{"formula": "Zn2Hg2S3Se", "sg": "P3m1, #156", "xc": "SevenNet-l3i5 (machine-learned potential)", "atomic volume [Å^3/atom]": 24.5}